Simulation summary

Within ωB97X-D3(BJ), gaseous ZrCl4(C2H4)⁻ (doublet, anion of: tetrachloro(ethylene)zirconium) is found to have a Hirshfeld partial charge on zirconium of 0.45 e, a Hirshfeld charge per Cl atom of -0.32 e, a Hirshfeld charge on the C2H4 ligand of -0.19 e, an unpaired spin population on zirconium from Hirshfeld analysis of 0.34, a minimum Cl atomic spin population (Hirshfeld) of 0.01 and a maximum Hirshfeld net spin (α − β) at any one chlorine centre of 0.04.
Within ωB97X-D3(BJ), gaseous Zr(NH2)2(NMe2)2⁺ (doublet, cation of: diamidobis(dimethylamido)zirconium) is found to have a Hirshfeld partial charge on zirconium of 0.80 e, a q_Hirshfeld per amido ligand of -0.11 e, a minimum Hirshfeld charge of any NMe2 ligand of 0.03 e, a maximum Hirshfeld charge among the dimethylamido ligands of 0.39 e, an unpaired spin population on zirconium from Hirshfeld analysis of -0.01 and a spin population on each amido ligand from Hirshfeld analysis of 0.01.
gaseous ZrI (name: zirconium monoiodide) was studied in ωB97X-D3(BJ) (remark: a ground state's spin is unsure), where its Hirshfeld partial charge on zirconium equals 0.23 e, its Hirshfeld partial charge on iodine equals -0.23 e, its unpaired spin population on zirconium from Hirshfeld analysis equals 2.91 and its unpaired spin population on iodine from Hirshfeld analysis equals 0.09.
Within ωB97X-D3(BJ), gaseous ZrF4(py)⁻ (doublet, anion of: tetrafluoro(pyridine)zirconium) is found to have a Hirshfeld partial charge on zirconium of 0.79 e, a Hirshfeld charge per F atom of -0.33 e, a Hirshfeld charge on the pyridine ligand of -0.48 e, an unpaired spin population on zirconium from Hirshfeld analysis of 0.05, a Hirshfeld ρs per F atom of 0.00 and a Hirshfeld spin population on the pyridine ligand of 0.94.
Within ωB97X-D3(BJ), gaseous ZrCl3(OMe)⁻ (doublet, anion of: trichloro(methoxo)zirconium) is found to have a Hirshfeld partial charge on zirconium of 0.40 e, a Hirshfeld charge per Cl atom of -0.37 e, a Hirshfeld partial charge on the methoxido ligand of -0.29 e, an unpaired spin population on zirconium from Hirshfeld analysis of 0.84, a Hirshfeld ρs per Cl atom of 0.04 and a Hirshfeld α − β electron population of the CH3O fragment of 0.04.
Within ωB97X-D3(BJ), gaseous ZrCl4(py)⁻ (doublet, anion of: tetrachloro(pyridine)zirconium) is found to have a Hirshfeld partial charge on zirconium of 0.54 e, a least positive Hirshfeld charge at a single Cl center of -0.32 e, a highest Hirshfeld charge on any Cl atom of -0.29 e, a Hirshfeld charge on the pyridine ligand of -0.33 e, an unpaired spin population on zirconium from Hirshfeld analysis of 0.14 and a Hirshfeld ρs per Cl atom of 0.01.
Within ωB97X-D3(BJ), gaseous ZrF4(NCMe)⁺ (doublet, rearranged, cation of: (acetonitrile)tetrafluorozirconium) is found to have a Hirshfeld partial charge on zirconium of 1.18 e, a least positive Hirshfeld charge at a single F center of -0.21 e, a highest Hirshfeld charge on any F atom of 0.04 e, an unpaired spin population on zirconium from Hirshfeld analysis of 0.05, a minimum F atomic spin population (Hirshfeld) of 0.01 and a maximum Hirshfeld net spin (α − β) at any one fluorine centre of 0.04.
Within ωB97X-D3(BJ), gaseous Zr(OMe)4(NH3) (name: amminetetramethoxozirconium) is found to have a Hirshfeld partial charge on zirconium of 0.78 e, a minimum q_Hirshfeld among the OMe ligands of -0.26 e, a most positive Hirshfeld partial charge on a single methoxide ligand of -0.22 e and a Hirshfeld charge on the NH3 ligand of 0.24 e.
Within ωB97X-D3(BJ), gaseous Zr(MeCp)⁻ (triplet, anion of: (methylcyclopentadienyl)zirconium) is found to have a Hirshfeld partial charge on zirconium of -0.47 e, a Hirshfeld charge on the MeCp ligand of -0.53 e, an unpaired spin population on zirconium from Hirshfeld analysis of 1.50 and a Hirshfeld-partitioned spin population of the methylcyclopentadienide ligand of 0.50.
gaseous Zr(SMe)4 (name: tetrakis(methanethiolato)zirconium) was studied in ωB97X-D3(BJ), where its Hirshfeld partial charge on zirconium equals 0.42 e and its Hirshfeld charge on each methanethiolato ligand equals -0.10 e.
gaseous ZrCl4(NHMe2) (name: tetrachloro(dimethylamine)zirconium) was studied in ωB97X-D3(BJ), where its Hirshfeld partial charge on zirconium equals 0.56 e, its least positive Hirshfeld charge at a single Cl center equals -0.21 e, its highest Hirshfeld charge on any Cl atom equals -0.20 e and its Hirshfeld charge on the dimethylamine ligand equals 0.23 e.
Within ωB97X-D3(BJ), gaseous ZrCl(OEt) (name: chloro(ethoxo)zirconium) (remark: a ground state's spin is unsure) is found to have a Hirshfeld partial charge on zirconium of 0.47 e, a Hirshfeld partial charge on chlorine of -0.28 e, a stockholder (Hirshfeld) charge on the EtO ligand of -0.19 e, an unpaired spin population on zirconium from Hirshfeld analysis of 1.93, an unpaired spin population on chlorine from Hirshfeld analysis of 0.04 and a Hirshfeld spin population on the ethoxy ligand of 0.04.
Within ωB97X-D3(BJ), gaseous ZrHF3 (name: trifluorohydridozirconium) is found to have a Hirshfeld partial charge on zirconium of 0.95 e, a Hirshfeld partial charge on hydrogen of -0.17 e and a Hirshfeld charge per F atom of -0.26 e.
gaseous Zr(NMe2)(OH)2 (name: (dimethylamido)dihydroxozirconium) was studied in ωB97X-D3(BJ), where its Hirshfeld partial charge on zirconium equals 0.60 e, its NMe₂ fragment Hirshfeld charge equals -0.14 e, its partial charge per OH ligand by Hirshfeld partitioning equals -0.23 e, its unpaired spin population on zirconium from Hirshfeld analysis equals 0.96, its integrated spin density on the dimethylamido moiety (Hirshfeld partitioning) equals 0.01 and its integrated spin density per hydroxyl ligand (Hirshfeld partitioning) equals 0.01.
Within ωB97X-D3(BJ), gaseous ZrCpF⁻ (quartet, anion of: (cyclopentadienyl)fluorozirconium) (remark: a ground state's spin is unsure) is found to have a Hirshfeld partial charge on zirconium of -0.04 e, a cyclopentadienyl Hirshfeld charge q(Cp) of -0.58 e, a Hirshfeld partial charge on fluorine of -0.38 e, an unpaired spin population on zirconium from Hirshfeld analysis of 2.38, a Hirshfeld spin population on the Cp ligand of 0.59 and an unpaired spin population on fluorine from Hirshfeld analysis of 0.02.
gaseous Zr(OMe)4(OH2)⁺ (doublet, cation of: aquatetramethoxozirconium) was studied in ωB97X-D3(BJ), where its Hirshfeld partial charge on zirconium equals 0.84 e, its minimum q_Hirshfeld among the OMe ligands equals -0.15 e, its most positive Hirshfeld partial charge on a single methoxide ligand equals 0.29 e, its Hirshfeld charge on the aqua ligand equals 0.31 e, its unpaired spin population on zirconium from Hirshfeld analysis equals 0.00 and its lowest Hirshfeld spin population among the individual methoxo ligands equals 0.00.